Computed values

Calculations on an O atom (bonded to 2 In, 1 Ga and 1 Zn; 2.82 Å from the defect) at interstitial H (charge -1; as a hydroxyl; nearest metals Zn at 2.2 Å, Zn at 2.3 Å, Ga at 2.4 Å, In at 2.7 Å and In at 3.0 Å) in a-InGaZnO<sub>4</sub> with DFT-r2SCAN (remark: not checked against measurements; a learned potential made the glass; it may ionize in a larger cell; metals trap two of the electrons, and in HSE06 such forms are almost never as stable as charge +1; includes a lasting rearrangement of the glass; without the cell's charged background, about 0.2 eV higher per unit of positive charge; with the core hole its sign may differ) yield an O 1s binding energy shift without final-state effects, relative to the O average in the defect-free film of 0.46 eV and an initial-state oxygen 1s core-electron binding energy minus that of the same atom without the defect of 0.16 eV.